Computed values

compound & space group & case & method & distance from In to its farthest first-shell neighbor [Å] & (V − V$_{0}$)/V$_{0}$ [%] \\
\hline
InGa3Sb4 & Amm2 & at 2 GPa & r2SCAN & 2.758 & -3.671 \\